Calculated properties

Al2FeMn [P4/mmm], ε_[100] = -0.5%, uniaxial | PBE | density of states within about 0.2 eV of the Fermi level: 0.774 states/eV per atom | mean Fermi velocity: 2.702 10⁵ m/s | spin polarisation near the Fermi level: -59.91 % | largest spin moment on one atom: 2.234 μB
WZrSi2 [Pmc21], on the lattice of WTiSi2 | PBEsol | density of states within about 0.2 eV of the Fermi level: 0.581 states/eV per atom
Cu2NiRu [Cm] | PBE | density of states within about 0.2 eV of the Fermi level: 1.186 states/eV per atom | mean Fermi velocity: 2.090 10⁵ m/s | spin polarisation near the Fermi level: -23.83 % | largest spin moment on one atom: 0.287 μB
CoNi2Si6 [I4/mmm], +6.75% shear strain between [001] and [100] | RPBE | density of states within about 0.2 eV of the Fermi level: 0.185 states/eV per atom